Computed values

Crystal; Space group; Case; Functional; Remark; Result
glassy Nb2O5; -; reaction Nb-O + NH3 → Nb-NH2 + H-O of one molecule with one Nb-O bond, one typical bond, r = 2 Å, θ(Nb–O–Nb) = 148°, nearest neighbors of attacked Nb: 6 O, of leaving O: 2 Nb; rev-vdW-DF2 on r2SCAN+rVV10 geometries; "barely checked against measurements; a learned potential made the glass; other bonds change too; probably about 0.2 eV too low, to judge by coupled cluster on molecules; the search is unsure in glasses with a metal; includes the molecule's move from another atom, where it may react more easily; the attacked bond doesn't fully break"; activation barrier ΔE‡ referenced to the molecule's most stable precursor state at the bond 2.30 eV
pristine Cu(100); -; "C atom (bonded to O and 2 C, and to Cu of the surface; C-O 1.44 Å, C-C 1.47 to 1.51 Å, C-surface Cu 2.00 Å) of intact adsorbed hexafluoroacetylacetone (enol), coverage 0.99 × 10¹⁴ cm⁻²"; RPBE ΔSCF on r2SCAN+rVV10 geometries; its lab check passed, but had no case like this; C 1s binding energy (referenced to the Fermi level, calibrated to one measured line) 285.42 eV
clean TiO2(110) (rutile); -; ligand transfer O* + Htfac → O-H* + tfac* (tfac = trifluoroacetylacetonate), which hands tfac to a top Ti atom (originally bonded to 5 O), surface unit cell of 1.15 nm²; r2SCAN+rVV10; "not checked against measurements; sensitive to the slab's thickness; the barrier may be largely the molecule's release from another site"; "intrinsic barrier from the adsorbed state 0.26 eV; TS energy relative to separated reactants -1.24 eV; reverse activation energy 0.96 eV; highest overall barrier between any state and a later state on the energy profile 0.26 eV"
hexagonal La2O3; P-3m1; Co on La's site, charge +3, spin 5/2, about Cs symmetry, nucleus: O with 1 Co at 1.80 Å and 3 La at 2.59 to 2.75 Å, 1.8 Å from the atom with the most spin, mean of 2 alike; PBEsol on HSE06 geometries; "a lower, rearranged state exists; not a gapped ground state in this method"; "isotropic ¹⁷O hyperfine constant A_iso -9.79 MHz; ¹⁷O anisotropic hfi parameter (A∥ − a)/2 2.04 MHz; e²qQ/h for ¹⁷O 1.92 MHz; atomic spin population (Voronoi partitioning) 0.454 electrons"
low-density amorphous InGaZnO4 (5.24 g/cm³); -; "O atom (neighbours Ga at 1.86 Å (which has 3 O), In at 2.12 Å (5 O), In at 2.19 Å (5 O); 3.13 Å from the defect) at an O vacancy (charge 0; the missing O was bonded to 1 In, 1 Ga and 2 Zn; nearest metals Ga at 1.5 Å, In at 1.9 Å, Zn at 2.4 Å, Zn at 2.5 Å and Zn at 3.6 Å), 1 eV smearing, energy calibration from the experimental ZnO peak position"; r2SCAN with a full core hole; "such values missed their lab check; a learned potential made the glass"; "O K-edge onset energy (σ = 0.25 Mb) 531.17 eV; centre of gravity of the oxygen K-edge X-ray absorption spectrum over 528–548 eV 538.18 eV; position of the 1st of 3 absorption peaks at the O K edge 533.8 eV; energy of the 2nd of 3 peaks in the O K-edge XANES 535.8 eV; O K-edge XAS peak energy E_peak (3rd of 3) 541.1 eV"
non-crystalline In-Ga oxide of metal composition In:Ga = 1:2; -; "In atom (with a share of the trapped electrons; neighbours O at 2.09, 2.14 and 2.22 Å; nearest metal In at 2.83 Å; 1.82 Å from the defect) at an O vacancy holding one H (charge -1; as H on metal; the missing O was bonded to 2 In and 2 Ga; nearest metals In at 1.8 Å, Ga at 2.0 Å, In at 2.1 Å, Ga at 2.5 Å and Ga at 3.7 Å)"; HSE06 on r2SCAN geometries; "such values missed their lab check, which had only other elements; a learned potential made the glass; metals trap two of the electrons, and in HSE06 such forms are almost never as stable as charge +1"; "quadrupole coupling constant C_Q of ¹¹⁵In -324 MHz; EFG asymmetry parameter η 0.85"
reaction VCl4(g) + Si2Cl6(g) → V(SiCl3)Cl3(g) + SiCl4(g); -; -; CCSD(T)//ωB97X-D3(BJ); not checked against measurements; ΔHr(T = 298 K) 11.7 kJ/mol
amorphous SiO2 with 1.4 free OH per nm²; -; etch step (*O)3Si(OH) + H2O(g) → (*O)2Si(OH)2 + *OH (H2O breaking the Si-O back bond, with a neighbouring group of the surface as the proton's relay), at the Si that starts bonded to O at 1.62, O at 1.64, O at 1.64 and O at 1.66 Å, whose 1.64 Å bond breaks, 1.45 nm² cell; HSE06-D3(BJ)//r2SCAN+rVV10; "not checked against measurements; one patch of a glass that a learned potential made; one site of one small amorphous model; the surface is metastable, as it has a lower form"; "initial-state adsorption energy Ead (negative for binding) -1.00 eV; energy change on forming the product from the separated reactants at the most favourable site identified -1.92 eV"
clean GaAs(110), strained by +1.5% in its plane; -; "reaction Ga(CH3)3(g) → Ga(CH3)2* + CH3* (dissociative adsorption; Ga(CH3)2 goes to the As atom and CH3 to the Ga atom) at two bonded surface atoms (bare Ga and bare As), 1.39 nm² cell"; HSE06-D3(BJ)//r2SCAN+rVV10; not checked against measurements; "pre-reaction adsorption energy, negative when bound -1.14 eV; E(product) − E(separated reactants) -1.66 eV"
O substituting for N near the interface of Al2O3 on GaN(0001); -; 0.9 Å deep in GaN, interface 1, Ga-face (0001) GaN/Al2O3; HISS; "one site in one model; shallow levels aren't counted"; "thermodynamically stable charge state for EF at the GaN valence band maximum 1 e; equilibrium charge state with EF at the conduction band edge of GaN -1 e"
non-crystalline In-Zn oxide of metal composition In:Zn = 1:5; -; "O atom (bonded to 2 In and 3 Zn; 2.66 Å from the defect) at an O vacancy holding two H (charge +2; as one H on metal and a hydroxyl; the missing O was bonded to 2 In and 2 Zn; nearest metals Zn at 1.8 Å, In at 2.4 Å, In at 2.4 Å, Zn at 2.8 Å and Zn at 3.6 Å)"; r²SCAN; "such values missed their lab check; a learned potential made the glass"; "¹⁷O quadrupole coupling constant (C_Q) 1.17 MHz; EFG asymmetry parameter η 0.83"
amorphous In-Zn oxide (In:Zn = 1:2); -; "O atom (neighbours Zn at 1.97 Å (which has 4 O), In at 2.08 Å (4 O), In at 2.16 Å (5 O), In at 2.55 Å (6 O); 3.02 Å from the defect) at interstitial H (charge -1; as H on metal; nearest metals Zn at 1.7 Å, In at 2.0 Å, Zn at 2.7 Å, In at 2.8 Å and Zn at 2.9 Å)"; r2SCAN ΔSCF; "not checked against measurements; a learned potential made the glass; usually not the lowest form at this charge; includes a lasting rearrangement of the glass; without the cell's charged background, about 0.2 eV higher per unit of positive charge"; O 1s core-level binding energy shift relative to the O average in the defect-free film 0.46 eV
H abstraction from CH3CH(CH3)OH* forming CH3C(CH3)OH* and H* on Ir(111) functionalized with 3.1 acac per nm²; -; 1.61 nm² cell, acac: acetylacetonate; harmonic transition-state theory on rev-vdW-DF2; "this method missed its lab check on clean surfaces' barriers; the layer has a lower arrangement that the search missed; the layer rearranges into a higher form than its reference, and a lower one may exist; the search may have missed a lower arrangement of the layer; a lower path, on which other bonds change too, may exist; the barrier may be too low, as DFT didn't follow the whole path; may be too fast, as any rise to the separated fragments isn't counted"; "lg(k_fwd/s⁻¹) at 200 °C -5.5; lg(k_fwd/s⁻¹) at 300 °C -2.3; lg(k_fwd/s⁻¹) at 400 °C 0.0; decadic logarithm of the reactive sticking coefficient at 300 °C in the absence of blocking by the layer -16.2"
TaN; P-62m; Ag on Ta's site, the lowest of the inequivalent sites; r²SCAN; -; "Bader charge on Ag 0.26 e; Ag site moment, m(Ag) 0 μB; defect relaxation volume 2.0 Å^3; nearest Ag–N separation 2.19 Å"
AlN; -; nitrogen self-interstitial adjacent to a nitrogen self-interstitial, charge 0, C1 symmetry, local vibrational mode: the 3rd highest of 3; r²SCAN; -; "proportion of the vibrational mode's kinetic energy carried by one atom of the defect's nitrogen pair 0.41; fractional contribution to the kinetic energy of the mode from one nitrogen atom located 1.39 Å from the defect nitrogen 0.38; fractional contribution to the mode's kinetic energy from the defect's other nitrogen atom 0.11; inclination to the c axis of the motion of one atom of the defect's nitrogen pair 88 degrees"
interfacial N dangling bond backed by two Si and one Ga, with F added, in Si3N4 on the polar faces of GaN; -; 1.3 Å into amorphous Si3N4 from interface 1 (Ga face, (0001), of GaN); r²SCAN; "one site in one model; the site was built around H, so may be tight; a lower structure may be missing; the passivant doesn't stay bonded at the defect; the defect moves or rebonds away from this site; not checked against measurements"; "fluorine binding energy (positive when bound, relative to the free atom) for a charge-conserving reaction at q = -1 2.72 eV; binding energy (BE) relative to gas-phase atomic F (EF − E_VBM = 0 in GaN, positive means bound) 1.82 eV; binding energy with respect to free atomic fluorine for a mid-gap Fermi level in GaN (positive means favourable) 2.96 eV; Eb vs. free F atom (EF = Ec of GaN, > 0 if bound) 4.14 eV"
Ir-site Co at the coincidence interface of IrAl(110) on O-terminated α-quartz SiO2(0001); -; substitutional at the Ir site under greatest compression, 1.27 nm² per solute, 10:6 supercell matching, rotation 0°, in-plane strain in SiO2 of 1.4% and -0.6%; r²SCAN; "not checked against measurements; an idealized interface, with no sites tried inside the SiO2; the partner has distorted; the host has moments that may be an artifact"; energy of the segregated solute minus that of the solute on a substitutional site in bulk IrAl 0.51 eV
defect complex of an oxygen vacancy and an added hydrogen atom near the a-HfO2/a-SiO2 heterointerface; -; 2.7 Å into the a-HfO2 from interface 1; TASK; "one site in one model; a metastable level in HSE06; the passivant doesn't stay bonded at the defect; a nearby site is lower; a lower state of another sort isn't counted; the same calculation in HSE06 missed its lab check"; ε(+3/+2) − E_VBM, a-HfO2 3.48 eV
Ru(10-10) with 6.5×10¹⁴ Cl/cm² on its terrace; -; etch step *RuO2 + *Cl → RuO2Cl(g) (the Ru is an adatom, and takes Cl from the terrace), surface unit cell of 0.92 nm²; RPBE//r2SCAN+rVV10; "not checked against measurements; its electronic state is in doubt; r2SCAN+rVV10's magnetism here may be an artefact; the open-shell product is less sure"; overall energy barrier, desorption included (largest energy rise from any state to any later state) 3.00 eV
Ga on Ti's site in amorphous Ti42Si8N50; -; mean over sites; r²SCAN; "not checked against measurements; a learned potential made the glass; only 2 sites gave a value; sites were chosen for an easy hop of the host's atom"; Eb(solute–V_Ti), neighbouring pair, positive for attraction 0.12 eV
t-phase Hf0.5Zr0.5O2 (space group P42/nmc) with 6.25 cation% Ga and 6.25 cation% P; -; relaxed lattice parameters and positions (zero stress), one Hf14Zr14Ga2P2O64 SQS, no configurational averaging; HSE06 on r2SCAN+rVV10 geometries; "not checked against measurements; the tetragonal cell is distorted, and is tetragonal only on average"; calculated band gap Eg (counting any defect levels) 5.79 eV
amorphous Ga-Zn oxide (Ga:Zn = 2:1); -; "O atom (bonded to 2 Ga and 2 Zn; 3.07 Å from the defect) at interstitial H (charge -1; as H on metal; nearest metals Ga at 1.6 Å, Zn at 2.5 Å, Zn at 3.0 Å, Zn at 3.1 Å and Zn at 3.2 Å)"; LAK on r2SCAN geometries; "such values missed their lab check; a learned potential made the glass; usually not the lowest form at this charge"; ¹⁷O quadrupole coupling constant (C_Q) 3.83 MHz
gaseous Nb(NtBu)H2; -; name: (tert-butylimido)dihydridoniobium; G0W0@ωB97X-D3(BJ)//ωB97X-D3(BJ); not checked against measurements; "BE of occupied level 1 (levels counted from the highest, degeneracies grouped) 7.3 eV; BE of occupied level 2 (levels counted from the highest, degeneracies grouped) 9.6 eV; BE of occupied level 3 (levels counted from the highest, degeneracies grouped) 9.7 eV; BE of occupied level 4 (levels counted from the highest, degeneracies grouped) 10.2 eV; BE of occupied level 5 (levels counted from the highest, degeneracies grouped) 10.7 eV; BE of occupied level 6 (levels counted from the highest, degeneracies grouped) 12.3 eV"
GaN; -; substitutional zinc on the gallium site adjacent to substitutional cadmium on the gallium site, charge -1, spin 1/2, about C1 symmetry, nucleus: Zn with 4 N at 2.00 to 2.02 Å, part of the defect, 2.01 Å from the atom with the most spin; r2SCAN on HSE06 geometries; -; "quadrupole coupling constant of ⁶⁷Zn 16.7 MHz; atomic spin population (Voronoi partitioning) 0.034 electrons"